First-principles data

* TiCo2Si6 (P-3m1), biaxially strained by -3% in the (11-20) plane: TM calculated E_gap 0.0 eV
* Ti3Se5Te (R3), using the Hf3Se5Te cell parameters: HSE06+D3(BJ) calculated E_gap 0.6 eV
* NaBaHgBi (F-43m): r2SCAN calculated E_gap 1.0 eV
* ordered Mg0.5Zn0.5Se0.25Te0.75 (P-4m2): evGW0@PBEsol calculated E_gap 2.8 eV
* Sr2ZrTaO6 (Fm-3m), -1.5% uniaxial deformation along [110]: HSE06 calculated E_gap 0.0 eV
* BeHg3S4 (P-43m): rMGGAC calculated E_gap 1.3 eV
* B2 RuGa (Pm-3m), +0.75% biaxial strain in the (001) plane: TM calculated E_gap 0.0 eV
* Cu2SnTe3 (Imm2), at p = 2 GPa: mBEEF calculated E_gap 0.0 eV
* K5AuO2Se (P4/mmm): HSE06 calculated E_gap 2.6 eV
* NbMn2Te6 (C2/m), biaxially strained by -1.6% in the (010) plane: HSEsol calculated E_gap 0.0 eV
* ordered NaIn0.5Ga0.5Te2 (I-42m): r2SCAN calculated E_gap 0.8 eV
* C4S6 (P2_1/c): r²SCAN+D3(BJ) calculated E_gap 1.6 eV